orthorhombic Cs2PdBr3Cl (#38)
functional: r²SCAN
formation energy: -1.54 eV/atom

Ti4Zr (I4/m)
functional: HSE
formation energy: 0.12 eV/atom

trigonal SrZnCu2As2 (#164)
functional: r²SCAN+SOC
formation energy: -0.49 eV/atom

V3PtN (Pm-3m)
functional: HSE
formation energy: -0.87 eV/atom

trigonal Zr3TeSe5 (#157)
functional: r²SCAN
remark: doubtful: it includes the strain energy of another functional's geometry
formation energy: -1.50 eV/atom

trigonal Cd3Be3Se4Te2 (#156)
functional: r²SCAN+SOC
formation energy: -0.60 eV/atom

Sn3Si2Ge2C3 (Cm)
functional: GGA-PBEsol
formation energy: 0.46 eV/atom

trigonal In2PBi (#156)
functional: PET-MAD-S 1.6 (machine-learned potential)
formation energy: -0.14 eV/atom

LuTlSSe (P-6m2)
functional: SevenNet-l3i5 (machine-learned potential)
formation energy: -1.42 eV/atom

rhombohedral Hf2TaCN (#160)
functional: optB86b-vdW
remark: doubtful: it includes the strain energy of another functional's geometry
formation energy: -1.14 eV/atom

BaAgSiGe2 (I4mm)
functional: r²SCAN
formation energy: -0.30 eV/atom

Cu2CdGeTe4 (I-42m)
functional: MS2
remark: doubtful: it includes the strain energy of another functional's geometry
formation energy: -0.14 eV/atom

orthorhombic MgCdZnO3 (#44)
functional: r²SCAN
formation energy: -1.86 eV/atom

rhombohedral Sr2AgO2Cl (#166)
functional: WC
remark: doubtful: it includes the strain energy of another functional's geometry
formation energy: -2.23 eV/atom

monoclinic In2Si2O7 (#14)
functional: SevenNet-0 (machine-learned potential)
formation energy: -2.28 eV/atom

Li2GeSe3 (Cc)
functional: LDA
formation energy: -0.76 eV/atom

tetragonal Sc2MoZn5 (#107)
functional: MS-PBEl
remark: doubtful: it includes the strain energy of another functional's geometry
formation energy: -0.13 eV/atom

tetragonal Zn4CdS5 (#119)
functional: GGA-PBEsol
formation energy: -0.78 eV/atom

monoclinic SnZrSi2O7 (#5)
functional: HSE
formation energy: -2.72 eV/atom

orthorhombic InCu2Sb (#47)
functional: LDA
formation energy: 0.31 eV/atom

MgLaCu2Zn2 (P-3m1)
functional: HSE
formation energy: -0.23 eV/atom

La2AsTe (P4/mmm)
functional: LDA
formation energy: -1.60 eV/atom

Pd5Si (R32)
functional: r²SCAN
formation energy: -0.26 eV/atom

monoclinic Ag3SiF7 (#8)
functional: LDA
remark: doubtful: it includes the strain energy of another functional's geometry
formation energy: -2.07 eV/atom

cubic Sc4P3Se (#221)
functional: SCAN+rVV10
formation energy: -1.77 eV/atom

triclinic BaAg2GeSSe3 (#1)
functional: r²SCAN
formation energy: -0.87 eV/atom

tetragonal Ti4IrCu3 (#99)
functional: MACE-MPA-0 (machine-learned potential)
formation energy: -0.28 eV/atom

C11b TaNi2
functional: r²SCAN
formation energy: -0.32 eV/atom

V2Rh3 (Immm)
functional: r²SCAN
formation energy: -0.38 eV/atom

Sc2GaN3 (P21/m)
functional: HSE
remark: doubtful: it includes the strain energy of another functional's geometry
formation energy: -1.41 eV/atom

InGa2Al2N5 (Cm)
functional: r²SCAN
formation energy: -0.89 eV/atom

rhombohedral ZnPbPAs (#160)
functional: PET-OMAD-S (machine-learned potential)
formation energy: 0.06 eV/atom